Q: What does an optimally tuned hybrid (PBE-based) give for raspite (lead tungsten oxide) [P2₁/c]?
A: The tuned SR EXX fraction is 22.4 % and the ⟨r²⟩ − ⟨r⟩² of the Wannier function used for tuning is 1.20 Å².

Task: estimate the an optimally tuned hybrid (PBE-based) result for RbTaF6 [Fm-3m].
Answer: tuned SR EXX fraction 46.2 % and ⟨r²⟩ − ⟨r⟩² of the Wannier function used for tuning 2.44 Å²

Task: estimate the an optimally tuned hybrid (PBE-based) result for LuBiSe₃ [C2/m].
Answer: tuned SR EXX fraction 31.8 % and ⟨r²⟩ − ⟨r⟩² of the Wannier function used for tuning 2.47 Å²

Task: estimate the an optimally tuned hybrid (PBE-based) result for sodium antimony hexafluoride (NaSbF₆) [R3̄].
Answer: tuned SR EXX fraction 47.6 % and ⟨r²⟩ − ⟨r⟩² of the Wannier function used for tuning 4.22 Å²

Task: estimate the an optimally tuned hybrid (PBE-based) result for Rb2CuInI6 [P1].
Answer: tuned SR EXX fraction 42.5 % and ⟨r²⟩ − ⟨r⟩² of the Wannier function used for tuning 2.66 Å²

Q: What does an optimally tuned hybrid (PBE-based) give for Sr2Nb2O7 [Cmc21]?
A: The tuned SR EXX fraction is 22.7 % and the ⟨r²⟩ − ⟨r⟩² of the Wannier function used for tuning is 1.26 Å².

Task: estimate the an optimally tuned hybrid (PBE-based) result for Mg₂PoTe [I4̄2d].
Answer: tuned SR EXX fraction 45.1 % and ⟨r²⟩ − ⟨r⟩² of the Wannier function used for tuning 3.13 Å²

Task: estimate the an optimally tuned hybrid (PBE-based) result for InThNSe₂ [P2₁/m].
Answer: tuned SR EXX fraction 15.8 % and ⟨r²⟩ − ⟨r⟩² of the Wannier function used for tuning 2.44 Å²

Task: estimate the an optimally tuned hybrid (PBE-based) result for CaAl2Te4 [I422].
Answer: tuned SR EXX fraction 35.4 % and ⟨r²⟩ − ⟨r⟩² of the Wannier function used for tuning 3.03 Å²

Q: What does an optimally tuned hybrid (PBE-based) give for KAlTe2 [I-42d]?
A: The tuned SR EXX fraction is 39.6 % and the ⟨r²⟩ − ⟨r⟩² of the Wannier function used for tuning is 2.89 Å².

Task: estimate the an optimally tuned hybrid (PBE-based) result for Sc₂Hf₅O₁₃ [P1].
Answer: tuned SR EXX fraction 26.7 % and ⟨r²⟩ − ⟨r⟩² of the Wannier function used for tuning 1.07 Å²

Task: estimate the an optimally tuned hybrid (PBE-based) result for RbAgS [P-6m2].
Answer: tuned SR EXX fraction 30.2 % and ⟨r²⟩ − ⟨r⟩² of the Wannier function used for tuning 2.36 Å²

Q: What does an optimally tuned hybrid (PBE-based) give for Lu₃TaO₇ [C222₁]?
A: The tuned SR EXX fraction is 28.7 % and the ⟨r²⟩ − ⟨r⟩² of the Wannier function used for tuning is 1.17 Å².

Q: What does an optimally tuned hybrid (PBE-based) give for TlLuS2 [R-3m]?
A: The tuned SR EXX fraction is 26.1 % and the ⟨r²⟩ − ⟨r⟩² of the Wannier function used for tuning is 3.79 Å².

Task: estimate the an optimally tuned hybrid (PBE-based) result for zinc-blende lithium bromide.
Answer: tuned SR EXX fraction 53.0 % and ⟨r²⟩ − ⟨r⟩² of the Wannier function used for tuning 1.67 Å²

Q: What does an optimally tuned hybrid (PBE-based) give for cesium fluoborate (CsBF₄) [I4₁/amd]?
A: The tuned SR EXX fraction is 48.6 % and the ⟨r²⟩ − ⟨r⟩² of the Wannier function used for tuning is 1.68 Å².